According to r²SCAN on r²SCAN+rVV10 geometries, a surface Co atom (bonded to 9 Co, and to C of the adsorbate; 0.1 Å above the adsorbate-free surface's top heavy atom) beside intact adsorbed W(CO)6 on bare Co(0001) (coverage 1.19 per nm²) (remark: at best metastable, as a reacted form is lower) has an initial-state Bader charge of Co (no core hole) of -0.02 e, a Bader charge of Co with the core hole (hole charge included) of -0.08 e, an on-site spin magnetic moment μ$_{s}$ of Co (ground state, no core hole) of 1.31 μ_B and a Co local magnetic moment (spin part, with core hole) of 0.25 μ_B.
At the r²SCAN on r²SCAN+rVV10 geometries level, a surface Co atom (bonded to 7 Si, and to I of the adsorbate; 0.5 Å below the adsorbate-free surface's top heavy atom; one of 3 alike) beside reacted SiI4 (split into I2Si (on Co and Si) and 2 × I (on Co and Si)) on CoSi$_{2}$(111) (bare, Si-Co-Si termination) (surface coverage 0.91 nm⁻²) (remark: other products may be lower) shows an initial-state Bader charge of Co (no core hole) of -0.90 e, a Bader charge of Co with the core hole (hole charge included) of -0.64 e and a difference between the highest and lowest initial-state Co 2p3/2 shifts of like atoms of 0.14 eV.